DFT results

compound  space group  method  remark  heat of formation [eV atom⁻¹]
Ba9Te2SeC9  P-62m  SCAN+rVV10  doubtful: it includes the strain energy of another functional's geometry  -0.63
Sc5NbRu8In2  P2/m  MACE-MPA-0 (machine-learned potential)  -  -0.43
CrZrNbN3 (chromium zirconium niobium nitride)  I4mm  DFT (LDA)  -  -1.36
Pd-In-Sn compound Pd3In2Sn3  R-3m  MS0  doubtful: it includes the strain energy of another functional's geometry  -0.20
Zr4CoPt3Ge4  Pm  r2SCAN-L  doubtful: it includes the strain energy of another functional's geometry  -0.87
Ta2CoAg  Pmm2  DFT-PBEsol  -  0.23
Nb8Te3  R-3m  optPBE-vdW  -  0.21
KIBr2  R-3m  PET-OMat-S (machine-learned potential)  -  -1.10